{"compound": "amorphous Al2O3 with 7.2 OH per nm²", "system": "MoO2Cl2 adsorbed on a full inhibitor layer of trichloro(propyl)silane (bound by Si(nPr)Cl3 + H* → SiC3H7Cl2* + HCl; 2.7 per nm²), less one molecule per cell,, 1.11 nm² cell", "method": "transition-state theory on rev-vdW-DF2//r2SCAN+rVV10", "remark": "not checked against measurements; one patch of a glass that a learned potential made; the slab has a lower form; with estimated vibrations", "molecular desorption activation energy from the local Arrhenius slope at 400 °C [eV]": 0.92, "log10 k_des (k_des in s⁻¹) for desorption of the intact molecule at 250 °C": 9.4, "log10 k_des (k_des in s⁻¹) for desorption of the intact molecule at 400 °C": 11.4, "log10 k_des (k_des in s⁻¹) for desorption of the intact molecule at 550 °C": 12.7}
{"compound": "amorphous Si3N4, surface groups: 4.3 NH2/nm² + 4.3 NH/nm²", "system": "Mo(CO)6 adsorbed on a full inhibitor layer of hexafluoroacetylacetone (enol) (bound by Hhfac + NH2* → C5HO2F6* + NH3; 1.7 per nm²), 1.16 nm² supercell", "method": "transition-state theory on ωB97M-V//r2SCAN+rVV10", "remark": "not checked against measurements; one patch of a glass that a learned potential made; the slab has a lower form; with estimated vibrations", "molecular desorption activation energy from the local Arrhenius slope at 250 °C [eV]": 0.38, "log10 k_des (k_des in s⁻¹) for desorption of the intact molecule at 150 °C": 11.8, "log10 k_des (k_des in s⁻¹) for desorption of the intact molecule at 250 °C": 12.7}
{"compound": "a-SiO2 slab with 4.1 surface OH per nm²", "system": "MoO2Cl2 adsorbed on a full inhibitor layer of (3-aminopropyl)triethoxysilane (bound by APTES + H* → SiC7H18NO2* + C2H6O; 1.4 per nm²), 1.45 nm² supercell", "method": "transition-state theory on r2SCAN+rVV10", "remark": "not checked against measurements; one patch of a glass that a learned potential made; the slab has a lower form; with estimated vibrations", "molecular desorption activation energy from the local Arrhenius slope at 400 °C [eV]": 0.91, "log₁₀ of the Arrhenius prefactor for desorption of the intact molecule, in s⁻¹, at 400 °C": 18.4, "log10 k_des (k_des in s⁻¹) for desorption of the intact molecule at 250 °C": 9.6, "log10 k_des (k_des in s⁻¹) for desorption of the intact molecule at 400 °C": 11.5, "log10 k_des (k_des in s⁻¹) for desorption of the intact molecule at 550 °C": 12.8}
{"compound": "clean TiN(100) surface", "system": "bis(ethylcyclopentadienyl)ruthenium adsorbed on a full inhibitor layer of pyridine (bound by pyridine → C5H4N* + ½ H2; 4.5 per nm²), 1.78 nm² supercell", "method": "transition-state theory on optB88-vdW//r2SCAN+rVV10", "remark": "not checked against measurements; with estimated vibrations", "molecular desorption activation energy from the local Arrhenius slope at 250 °C [eV]": 0.74, "log10 k_des (k_des in s⁻¹) for desorption of the intact molecule at 150 °C": 9.4, "log10 k_des (k_des in s⁻¹) for desorption of the intact molecule at 250 °C": 11.1, "log10 k_des (k_des in s⁻¹) for desorption of the intact molecule at 350 °C": 12.2}
{"compound": "clean (0001) surface of ruthenium", "system": "bis(ethylcyclopentadienyl)ruthenium adsorbed, 1.01 nm² supercell", "method": "transition-state theory on optB88-vdW//r2SCAN+rVV10", "remark": "not checked against measurements; crowded by its periodic images; the adsorbed molecule has a nearly broken bond", "molecular desorption activation energy from the local Arrhenius slope at 250 °C [eV]": 2.27, "log10 k_des (k_des in s⁻¹) for desorption of the intact molecule at 150 °C": -8.7, "log10 k_des (k_des in s⁻¹) for desorption of the intact molecule at 250 °C": -3.5, "log10 k_des (k_des in s⁻¹) for desorption of the intact molecule at 350 °C": 0.0, "log10 k_des (k_des in s⁻¹) for desorption of the intact molecule at 450 °C": 2.5}
{"compound": "a-HfO2 slab with 6.7 surface OH per nm²", "system": "bis(cyclopentadienyl)dimethylhafnium adsorbed on a full inhibitor layer of aniline (bound by aniline + OH* → C6H6N* + H2O; 4.2 per nm²), less one molecule per cell,, 1.19 nm² supercell", "method": "transition-state theory on r2SCAN+rVV10", "remark": "not checked against measurements; one patch of a glass that a learned potential made; with estimated vibrations", "molecular desorption activation energy from the local Arrhenius slope at 250 °C [eV]": 0.68, "log₁₀ of the Arrhenius prefactor for desorption of the intact molecule, in s⁻¹, at 250 °C": 17.8, "log10 k_des (k_des in s⁻¹) for desorption of the intact molecule at 150 °C": 9.7, "log10 k_des (k_des in s⁻¹) for desorption of the intact molecule at 250 °C": 11.2, "log10 k_des (k_des in s⁻¹) for desorption of the intact molecule at 350 °C": 12.3}
{"compound": "clean (110) surface of tungsten", "system": "MoCl5 adsorbed on a full inhibitor layer of 1,3-dimethylimidazol-2-ylidene (bound by IMe → C5H7N2* + ½ H2; 3.4 per nm²), 1.48 nm² supercell", "method": "transition-state theory on r2SCAN+rVV10", "remark": "not checked against measurements; with estimated vibrations", "molecular desorption activation energy from the local Arrhenius slope at 400 °C [eV]": 3.36, "log₁₀ of the Arrhenius prefactor for desorption of the intact molecule, in s⁻¹, at 400 °C": 18.7, "log10 k_des (k_des in s⁻¹) for desorption of the intact molecule at 250 °C": -13.7, "log10 k_des (k_des in s⁻¹) for desorption of the intact molecule at 400 °C": -6.5, "log10 k_des (k_des in s⁻¹) for desorption of the intact molecule at 550 °C": -1.9}